First-principles data

| Formula | Space group | System | Theory | Remark | Result | observed |
|---|---|---|---|---|---|---|
| Cu2FeGeS4 | Fmm2 | In-on-Fe substitution (InFe), 1 of 4 replaced | rSCAN | doubtful: the moment doesn't fit the electron count, so bands are partly filled on this k-mesh | net spin magnetization integrated over the cell 3.742 Bohr magnetons; maximum spin magnetic moment on a single atom 3.300 Bohr magnetons | - |
| CdMnSe2 | Cm | S-on-Se substitution (SSe) (next to 3 Cd and 1 Mn), 1 of 16 replaced | r2SCAN | - | a 7.293 Å; cell length b 4.244 Å; lattice parameter c 7.320 Å; average bond length at the dopant site (4 nearest neighbors) 2.515 Å; ΔV_atom/V_atom -0.856 % | - |
| NaLiNb2O6 | C2/c | - | PBEsol | - | average high-frequency dielectric constant 3.961; long-wavelength index of refraction (isotropic average) 1.990 | - |
| silica | P21 | (1 0 0) surface, slab thickness = 13.1 Å | RPBE | - | ionization potential (IP) 6.3 eV | SiO2 (amorphous): ionisation energy = 9.4 eV |